First-principles data

According to ωB97M-V/C-PCM//B3LYP-D4, Si-Si bond oxidation by Br2 in water (silicon cluster model Si(SiH3)(OH)2-SiH3) (3 additional explicit water molecules, 1 M etchant, single-step oxidation) (remark: this method missed its lab check) has a Gibbs energy of the reactant complex relative to the separated reactants (25 °C) of 20.6 kJ/mol, a Gibbs energy of the transition state relative to the separated reactants (2 Si-Br bonds form, Si-Si breaks and Br-Br breaks, 25 °C) of 69.9 kJ/mol and a Gibbs energy of the product complex relative to the separated reactants (25 °C) of -331.7 kJ/mol. At the PBE0-D3(BJ)/SMD//B3LYP-D4 level, the aqueous cleavage of the Si-O bond of Si(OH)3-OB(OH)2 (a cluster model of borosilicate glass) by HO2⁻ (keeping its O-O bond) (3 additional explicit water molecules, 1 M etchant, associative mechanism) (remark: this method missed its lab check) shows a Gibbs energy of the reactant complex relative to the separated reactants (25 °C) of -25.5 kJ/mol, a Gibbs energy of the first transition state relative to the separated reactants (Si-O forms, 25 °C) of 14.3 kJ/mol, a Gibbs energy of the intermediate relative to the separated reactants (adduct, 25 °C) of -0.9 kJ/mol, a Gibbs energy of the second transition state relative to the separated reactants (Si-O breaks and H transfer, 25 °C) of 34.5 kJ/mol and a Gibbs energy of the product complex relative to the separated reactants (25 °C) of -2.8 kJ/mol.